MACE-MPA-0 (machine-learned potential) run on Sc4IrCoAu2 (R-3m) (remark: without LO-TO splitting) finished: highest zone-center phonon frequency = 216 cm⁻¹